Al2Se3 (Imm2) was studied in PBE0, where its theoretical minimum direct band gap equals 3.211 eV. Experimentally, Al2Se3 (wurtzite, P63mc) has a band gap of 3.1 eV (298 K).